First-principles data

| compound | space group | system | theory | remark | result |
|---|---|---|---|---|---|
| skutterudite IrP3 | Im-3 | Si on P's site | r²SCAN with HSE06 band edges | - | trap level Et − Ev (0/-) 0.01 eV; trap depth Ec − Et (0/-) 0.71 eV |
| zircon-type hafnium orthosilicate | - | P_Si-La_Hf pair | r2SCAN meta-GGA | - | metastable trap level Et − Ev (0/-) 5.80 eV; metastable trap level Et − Ev (-/2-) 4.33 eV |
| tetragonal LuBa2O4 | I4/mmm | - | r2SCAN meta-GGA | - | net magnetization 0.14 μB per atom |
| triclinic Pb2Se5 | P1 | (1 0 0)-oriented surface, outermost layer Se, subsurface Pb, from the bulk band edges | r²SCAN+rVV10 | - | ionization potential 4.46 eV |
| rhombohedral Cu3AgO2 | R-3m | (02-21)-oriented surface, outermost layer O, subsurface AgCu3 | r2SCAN meta-GGA | - | isotropic part of the surface stress tensor (positive for tension) 1.9 N/m |
| HfO2 | Pca21 | vacancy of Hf next to a vacancy of O | PBE0 | the host may rearrange around v_Hf–v_O(+1); the host may rearrange around v_Hf–v_O(0) | trap level Et − Ev (+/0) 1.82 eV |
| wurtzite beryllia | - | interstitial Ar (Ar_i) diffusion, charge state 0 | HSE06 hybrid DFT | - | 3D migration barrier 1.26 eV |
| orthorhombic V2SiO4 | Pnma | (0 1 0)-oriented surface, outermost layer half a layer of V, subsurface O, from the bulk band edges | r²SCAN+U | - | conduction band minimum below the vacuum level 1.59 eV |
| trigonal Li2PtI6O18 | P3 | - | r2SCAN meta-GGA | - | energy above the hull (EAH) 0.0 meV/atom; cohesive energy (E_coh) 3.07 eV per atom; calculated density 5.29 g cm⁻³; formation energy E_f calculated with spin–orbit coupling (SOC) -0.556 eV per atom |
| orthorhombic LMP | Cmcm | (0 1 0)-oriented surface, outermost layer half a layer of O, subsurface Li, from the bulk band edges | HSE06 hybrid DFT | - | ionization potential 7.85 eV |
| TiGeTe6 | C2/m | (20-1) surface, ending in Te over Te and Te | r²SCAN+rVV10 | - | theoretical surface band gap 0.38 eV |
| tetragonal Th3Si2 | P4/mbm | (2 0 1)-oriented surface, outermost layer Si, subsurface Th | r2SCAN meta-GGA | - | isotropic part of the surface stress tensor (positive for tension) 1.3 N/m |
| half-Heusler BiNiSc | F-43m | C_Bi, at the chemical potential limit most favorable to the defect | r²SCAN with HSE06 band edges | - | ΔHf (EF = E_VBM + Eg/2) 3.97 eV |
| ZnO | - | Mn migration by the interstitial mechanism, wurtzite, charge +2, unpaired electrons: 5 | r2SCAN meta-GGA | this method missed its lab check | 3D migration barrier 0.56 eV |
| 2-manganese tetraphosphide | - | (1 0 0)-oriented surface, outermost layer P, subsurface P and P | r2SCAN meta-GGA | - | work function φ 5.36 eV |
| hexagonal SnAuLa | P6_3mc | (0001)-oriented surface, outermost layer half a layer of La, subsurface Au and, on the other side, outermost layer half a layer of La, subsurface Sn | r2SCAN meta-GGA | - | averaged surface energy E_surf 1.13 J m-2; average isotropic surface stress (positive = tensile) 0.8 N/m |